Simulation summary

Crystal & Space group & Case & Theory & Remark & Result & lab value \\
\hline
NbAs & I41md & +1% biaxial strain in the (110) plane & LDA & - & ΔE vs. the undeformed cell 4.198 meV atom⁻¹; mean biaxial stress (tension positive) 3.936 GPa & - \\
Al$_2$BNP$_2$ & Cm & lattice parameters set to Ga$_2$BNP$_2$ values & HSE06 & without LO-TO splitting & highest optical phonon frequency at Γ 857 cm-1 & - \\
NbRu$_2$Pt & P4/mmm & shear strain of +2.25% between the [100] and [001] directions & r²SCAN & without LO-TO splitting & highest optical phonon frequency at Γ 216 cm-1 & - \\
HfZr3Pd2 & P4mm & - & PET-OMAD-S (machine-learned potential) & without LO-TO splitting & highest optical phonon frequency at Γ 212 cm-1 & - \\
ordered Mg$_{0.25}$Zn$_{0.75}$Se$_{0.75}$Te$_{0.25}$ & Pmm2 & - & r²SCAN & - & calculated smallest valence-to-conduction band gap at the same k-point 1.772 eV & - \\
In$_3$Al$_3$Sb$_5$As & P3m1 & - & PBEsol & - & Hill shear modulus 23.59 GPa; Hill-averaged Young's modulus 61.03 GPa; second-order elastic constant C$_{11}$ 83.24 GPa; second-order elastic constant C$_{12}$ 37.13 GPa; second-order elastic constant C$_{13}$ 25.74 GPa; second-order elastic constant C$_{33}$ 99.92 GPa & - \\
IrAl3 & P2/c & - & r²SCAN & - & volume per atom 14 Å³/atom & - \\
TiZnBi & I4/mmm & - & optB88-vdW & - & density of states within about 0.2 eV of the Fermi energy 0.659 states/eV per atom & - \\
Ag$_2$ZnIn & Fmmm & - & HSE06 & - & volume per atom 18 Å³/atom & - \\
MgB2GeN4 & I-42m & at 16 GPa & r²SCAN & - & ΔV/V$_0$ -5.565 % & - \\
Fr$_2$K$_2$OCl$_2$ & I4/mmm & - & LDA & - & calculated smallest valence-to-conduction band gap at the same k-point 0.850 eV & - \\
bismite (bismuth oxide) & - & at 15 GPa & r²SCAN & - & frequency of the lowest Γ-point optical mode (negative values denote imaginary frequencies) 44.05 cm-1; orientationally averaged electronic relative permittivity ε$_r$,∞ 6.747; direction-averaged n(0) 2.598 & Bi2O3 (monoclinic, P21/c) at ambient pressure: refractive index 2.45 (at 589 nm, only one index listed) \\
In2Al2AsSb3 & Pmm2 & - & PET-OMAD-S (machine-learned potential) & - & ΔH$_f$ -0.1 eV atom⁻¹ & - \\
HgZn$_2$Se$_3$ & C2 & - & PET-OMat-S (machine-learned potential) & - & ΔH$_f$ -0.4 eV atom⁻¹ & - \\
HfRuCu$_4$ & F$\bar{4}$3m & - & PET-OMat-S (machine-learned potential) & - & K$_0$ 172 GPa & - \\
WMo$_2$ & P4/mmm & lattice parameters set to TaMo$_2$ values & HSE06 & - & calculated E$_g$ 0.0 eV & - \\
silver aluminum sulfide (AgAlS$_2$) & P3m1 & -0.5% biaxial strain parallel to (10$\bar{1}$0) & r2SCAN+D3(BJ) & - & ΔE vs. the undeformed cell 0.518 meV atom⁻¹; mean biaxial stress (tension positive) -0.927 GPa & - \\
Ba$_3$MgN$_2$O & P4/mmm & - & HSE06 & - & calculated E$_g$ 0.8 eV & - \\
MgLa$_3$O & Pm$\bar{3}$m & - & r²SCAN & without LO-TO splitting & highest optical phonon frequency at Γ 319 cm-1 & - \\
Be2Si2Bi3Sb & C2 & - & SCAN+rVV10 & - & ΔH$_f$ 0.3 eV atom⁻¹ & - \\
Cu$_2$Si & R$\bar{3}$m & - & PBEsol & - & density of states within about 0.2 eV of the Fermi energy 0.260 states/eV per atom; Hill shear modulus 29.32 GPa; Hill-averaged Young's modulus 82.31 GPa; second-order elastic constant C$_{11}$ 209.1 GPa; second-order elastic constant C$_{12}$ 142.2 GPa; second-order elastic constant C$_{13}$ 82.64 GPa & - \\
SrCd$_2$N$_2$ & P$\bar{3}$m1 & - & HSEsol & - & calculated E$_g$ 0.5 eV & - \\
KLiCdS$_2$ & I$\bar{4}$m2 & - & PBEsol & - & K$_0$ 27 GPa & - \\
MgZn$_2$F$_6$ & P$\bar{3}$1m & - & r²SCAN & without LO-TO splitting & highest optical phonon frequency at Γ 481 cm-1 & - \\